First-principles data

Experimentally, CsI (Pm-3m) has an electron affinity of 0.1 eV.
Q: What does PBE give for a (001)-oriented surface of CsI in #225 (7.6 Å slab)?
A: The electron affinity is 1.54 eV.

Task: estimate the PBE result for a (11-20)-oriented surface of BiIn2Sb in #160 (4.8 Å slab).
Answer: electron affinity 3.72 eV

Task: estimate the PBE result for a (010)-oriented film of AlBN2 (thickness t ≈ 10 Å (ordered-cell indices), Ga substitution at the outermost Al sites).
Answer: electron affinity 3.57 eV

In the lab, O2Zr (phase not stated) shows an electron affinity of 2.07 eV.
Q: What does LDA give for a (010)-oriented surface of monoclinic O2Zr (10.4 Å slab)?
A: The electron affinity is 1.79 eV.

Task: estimate the HSE06@PBE result for a (010)-oriented surface of GeSSnTe in #8 (4.2 Å slab).
Answer: electron affinity 3.57 eV

Task: estimate the PBE result for a (11-20)-oriented surface of InO4ScZn in #160 (3.4 Å slab).
Answer: electron affinity 3.35 eV

Q: What does r2SCAN+D3(BJ) give for the (100) surface of NaScZn4N4 in P2/m (17.3 Å film)?
A: The electron affinity is 2.55 eV.

Q: What does HSEsol give for a (010)-oriented surface of Ge3Si2Sn in #44 (H-passivated thin film, t = 6.1 Å)?
A: The electron affinity is 3.12 eV.

Q: What does optB88-vdW give for a (110)-oriented surface of GeSn in #216 (H-passivated thin film, t = 11.0 Å)?
A: The electron affinity is 4.37 eV.

Q: What does WC give for a (001)-oriented surface of HLi4P in #88 (6.0 Å slab)?
A: The electron affinity is 1.83 eV.

Task: estimate the r2SCAN result for a (110)-oriented surface of MgO2Zn in #123 (12.7 Å slab).
Answer: electron affinity 2.68 eV

In experiments on PbSe (Fm-3m), the electron affinity is 4.2 eV.
Task: estimate the PBE result for a (110)-oriented surface of rocksalt PbSe (17.5 Å slab).
Answer: electron affinity 3.94 eV

Task: estimate the WC result for a (11-20)-oriented surface of Al2AsSb in #160 (8.4 Å slab).
Answer: electron affinity 4.10 eV

Task: estimate the LDA result for a (100)-oriented surface of Cl2ILi3 in #139 (3.9 Å slab).
Answer: electron affinity 2.18 eV

Task: estimate the HSE06+D3(BJ) result for a (11-20)-oriented surface of AlGaP2 in #156 (9.6 Å slab).
Answer: electron affinity 3.70 eV

Task: estimate the LDA result for the (10-10) surface of Al5GaN6 in P31m (4.7 Å film).
Answer: electron affinity 3.67 eV